[B2GP-PLYP-D3(BJ)//ωB97X-D3(BJ)] gas-phase dissociation PdCl2(cod) → PdCl2 + cod, cod: 1,5-cyclooctadiene (remark: not checked against measurements): dissociation energy at 0 K = 3.18 eV
[r2SCAN] sapphire (alumina), C replacing O, total magnetic moment 0 μB for q = +4 and 1 μB for q = +3 (remark: it has rearranged away from the named sites; the same atoms are lower as another defect; an unsure charge correction; such energies were too low in their lab check): vertical transition energy for radiative electron capture, initial charge state +4 = 4.75 eV, vertical optical ionization energy, hole to the valence band, initial charge state +4 = 2.41 eV
[optB88-vdW//rev-vdW-DF2] MoO₂Cl₂ on CO/Mo(110) at a precoverage of 10.7 CO/nm², in-plane cell area 1.12 nm² (remark: the same calculation in rev-vdW-DF2 missed its lab check on clean surfaces; it may split as it lands): adsorption energy (negative values indicate binding) = -1.10 eV, weakening of adsorption relative to the clean surface (positive if weaker) = 3.85 eV
[LAK on r²SCAN geometries] amorphous In-Zn oxide (In:Zn = 1:5), O atom (bonded to 4 Zn; 2.82 Å from the defect) at an O vacancy holding one H (charge -1; as H on metal; the missing O was bonded to 1 In and 3 Zn; nearest metals Zn at 1.6 Å, Zn at 1.9 Å, In at 2.1 Å, Zn at 2.5 Å and Zn at 3.1 Å) (remark: such values missed their lab check; a learned potential made the glass; it may ionize in a larger cell; metals trap two of the electrons, and in HSE06 such forms are almost never as stable as charge +1): ¹⁷O C_Q = 1.79 MHz
[G₀W₀@r²SCAN + r²SCAN relaxation energies] magnesium aluminate spinel [Fd3̄m, cubic], Pt interstitial (remark: a lower state may be missing; spin-orbit coupling matters here, and is left out; less sure for a partly filled d or f shell; an unsure finite-size correction; the host's gap may be too narrow; the guest may have taken a host atom's site; not converged with the cell's size; not checked against measurements): (4+/2+) defect level above the top of the valence band = 2.77 eV
[PBE0-D3(BJ)/SMD//B3LYP-D4] acid hydrolysis of the Ti–O bond in the TiO₂ cluster model Ti(OH)₃-OTi(OH)₃ by aqueous H₃O⁺, with 4 extra water molecules treated explicitly, 1 mol L⁻¹ etchant, via hydrolysis (remark: this method missed its lab check; the change with temperature is unreliable; the metal has fewer neighbors than in many solids, so may react far more easily than its film; the metal may hold too few waters; ωB97M-V's barriers on metals are below measured ones; forms with a further bridge, which can be much lower, were left out): base-10 logarithm of the per-bond Eyring rate in s⁻¹ at 80 °C and an etchant concentration of 1 mol L⁻¹ = 4.4, base-10 logarithm of the per-bond Eyring rate in s⁻¹ at 160 °C and an etchant concentration of 1 mol L⁻¹ = 4.6
[TASK] Si on Ga's site near the interface of amorphous SiO2 on amorphous InGaZnO4, 0.7 Å into the amorphous InGaZnO4 from interface 2, at a site bonded to 4 O (remark: one site in one model; shallow levels aren't counted): equilibrium charge state over the entire bandgap of amorphous InGaZnO₄ = 1 e
[HSE06 on r²SCAN geometries] amorphous In-Ga-Zn oxide (In:Ga:Zn = 2:1:3), O atom (bonded to 3 Zn; 3.31 Å from the defect) at an O vacancy with one H 3.6 Å away (charge -1; as H on metal; the missing O was bonded to 1 In, 2 Ga and 1 Zn; the metals nearest to the vacant site are Ga at 1.3 Å, In at 1.7 Å, Zn at 2.7 Å, Ga at 3.1 Å and Zn at 3.3 Å) (remark: such values missed their lab check; a learned potential made the glass; metals trap two of the electrons, and in HSE06 such forms are almost never as stable as charge +1; the sign means little, as η is near 1): ¹⁷O C_Q = 2.28 MHz
[harmonic transition-state theory on RPBE//rev-vdW-DF2] reaction SiH3CH3* → CH3* + SiH3* on Ru/Si-terminated CsCl-type RuSi(110) precovered with 7.2 Cl per nm², in-plane cell area 0.97 nm² (remark: the barrier may be too high, as the path starts above the reactants' lowest state; the surface itself rearranges; the layer rearranges into a higher form than its reference, and a lower one may exist): log10 of the reactive uptake coefficient at 300 °C, excluding site blocking by the layer = -22.4
[r2SCAN] amorphous In-Ga-Zn-O (In:Ga:Zn = 2:3:1), O atom (bonded to 1 In, 1 Ga and 2 Zn; 3.04 Å from the defect) at an O vacancy holding one H (charge -1; as H on metal; the missing O was bonded to 1 In, 1 Ga and 1 Zn; nearest metals In at 1.8 Å, Zn at 2.1 Å, Ga at 2.3 Å, In at 3.2 Å and In at 3.3 Å) (remark: not checked against measurements; a learned potential made the glass; it may ionize in a larger cell; metals trap two of the electrons, and in HSE06 such forms are almost never as stable as charge +1; includes a lasting rearrangement of the glass; without the cell's charged background, about 0.2 eV higher per unit of positive charge; with the core hole its sign may differ): ΔE_B(O 1s, initial state) with respect to the pristine-film O average = -0.32 eV, initial-state O 1s core-level shift (CLS) from the same atom's binding energy in the pristine structure = -0.21 eV
[PBEsol on HSE06 geometries] HZO [Pc, monoclinic], C replacing O neighboring W replacing Hf, polar orthorhombic phase, Hf and Zr in alternate (001) planes, charge -1, spin 1/2, on the O site with 1 Hf and 2 Zr at a mean 2.11 Å, about C1 symmetry, nucleus: Zr with 6 O at 2.10 to 2.28 Å and 1 C at 2.15 Å, 3.53 Å from the atom with the most spin: net spin within the atom's Voronoi cell = -0.003 electrons
[HSE06] hexagonal La2O3 [P-3m1], interstitial Mn (remark: a lower state may be missing; this method missed its lab check on levels): luminescence band width at room temperature for capture of an electron by the defect with charge +3 = 0.87 eV